DFT results

- TiAl2 on ZnO(10-10): r2SCAN meta-GGA areal energy density of the interface -0.53 J/m²